1. glassy TiSi2O6, one CO2 molecule, at one cell's bottleneck, in a ring of 2 Ti, 4 Si and 6 O atoms, centred 2.3 Å from the nearest atom of the undisturbed glass, closest contact C to O 2.51 Å, at the transition state: r2SCAN+rVV10 (remark: a learned potential made the glass; bonds of the glass change; for the intact gas, which may also react with the glass) harmonic wavenumber of the guest with the glass held still (highest mode) 2390 cm-1, harmonic wavenumber of the guest with the glass held still (2nd highest mode) 1340 cm-1, harmonic wavenumber of the guest with the glass held still (3rd highest mode) 620 cm-1, harmonic wavenumber of the guest with the glass held still (4th highest mode) 610 cm-1, harmonic wavenumber of the guest with the glass held still (5th highest mode) 270 cm-1, harmonic wavenumber of the guest with the glass held still (6th highest mode) 210 cm-1
2. amorphous GeS2, one CH4 molecule, at one cell's bottleneck, centred 2.02 Å from the nearest atom of the undisturbed glass, closest contact H to S 2.69 Å, at the transition state: r2SCAN+rVV10 (remark: a learned potential made the glass; the top is approximate, as no saddle converged) harmonic wavenumber of the guest with the glass held still (7th highest mode) 1320 cm-1, harmonic wavenumber of the guest with the glass held still (8th highest mode) 1300 cm-1, harmonic wavenumber of the guest with the glass held still (9th highest mode) 1290 cm-1, harmonic wavenumber of the guest with the glass held still (10th highest mode) 300 cm-1, harmonic wavenumber of the guest with the glass held still (11th highest mode) 260 cm-1, harmonic wavenumber of the guest with the glass held still (12th highest mode) 230 cm-1
3. borosilicate glass with four B to 15 Si (modelled as Si30B8O72), one CO2 molecule, at one cell's lowest site, centred 3.32 Å from the nearest atom of the undisturbed glass, closest contact O to O 3.08 Å, at rest: r2SCAN+rVV10 (remark: the glass is a bond-switching model) harmonic wavenumber of the guest with the glass held still (highest mode) 2400 cm-1, harmonic wavenumber of the guest with the glass held still (2nd highest mode) 1350 cm-1, harmonic wavenumber of the guest with the glass held still (3rd highest mode) 640 cm-1, harmonic wavenumber of the guest with the glass held still (4th highest mode) 640 cm-1, harmonic wavenumber of the guest with the glass held still (5th highest mode) 80 cm-1, harmonic wavenumber of the guest with the glass held still (6th highest mode) 70 cm-1
4. amorphous GeO2, one NH3 molecule, at one cell's lowest site, centred 2.45 Å from the nearest atom of the undisturbed glass, closest contact H to O 1.96 Å, at rest: r2SCAN+rVV10 (remark: a learned potential made the glass) harmonic wavenumber of the guest with the glass held still (highest mode) 3480 cm-1, harmonic wavenumber of the guest with the glass held still (2nd highest mode) 3420 cm-1, harmonic wavenumber of the guest with the glass held still (3rd highest mode) 3310 cm-1, harmonic wavenumber of the guest with the glass held still (4th highest mode) 1640 cm-1, harmonic wavenumber of the guest with the glass held still (5th highest mode) 1590 cm-1, harmonic wavenumber of the guest with the glass held still (6th highest mode) 1300 cm-1
5. glassy GeSe2, one Xe atom, at rest in the lowest-energy site of one cell, centered 1.84 Å from the nearest atom of the pristine glass, shortest contact Xe–Se 3.60 Å: r2SCAN+rVV10 (remark: a learned potential made the glass; counted from a lower form of the glass) harmonic wavenumber of the guest with the glass held still (highest mode) 60 cm-1, harmonic wavenumber of the guest with the glass held still (2nd highest mode) 40 cm-1, harmonic wavenumber of the guest with the glass held still (3rd highest mode) 30 cm-1